Crystal & Space group & Functional & Result \\
\hline
Pd₃PtSe₈ & R-3m, No. 166 & r2SCAN+rVV10 & electrons per atom (filled shells, Pd 4d) 8.7; band centre from the Fermi level (filled shells, Pd 4d) -4.19 eV; electrons per atom (filled shells, Pt 5d) 8.4; band centre from the Fermi level (filled shells, Pt 5d) -4.32 eV; electrons per atom (filled shells, Se 4p) 4.3; band centre from the Fermi level (filled shells, Se 4p) -3.36 eV \\
Al₆AuGd₂Si₄ & R-3m, No. 166 & r²SCAN & electrons per atom (filled shells, Gd 5d) 2.2; band centre from the Fermi level (filled shells, Gd 5d) -3.01 eV; electrons per atom (filled shells, Gd 4f) 7.1; band centre from the Fermi level (filled shells, Gd 4f) -5.81 eV; electrons per atom (filled shells, Au 5d) 9.5; band centre from the Fermi level (filled shells, Au 5d) -6.88 eV \\